r2SCAN on HSE06 geometries predicts that the (W(In) + V(In)) complex in bixbyite indium oxide (charge +1, spin 1/2, on the In site with 6 O at a mean 2.18 Å and the In site with 6 O at a mean 2.19 Å, about C1 symmetry, nucleus: In with 6 O at 2.07 to 2.30 Å, 2.3 Å from the atom with the most spin) (remark: this charge is never the stable one; the isotropic part lacks core polarization) has an isotropic ¹¹⁵In hyperfine coupling a of -167 MHz and an axial ¹¹⁵In hyperfine coupling b (A∥ = a + 2b) of -2.39 MHz.